Computed values

Ga2Se2S (space group Cc) was studied in r²SCAN, where its static dielectric constant κ equals 10.2.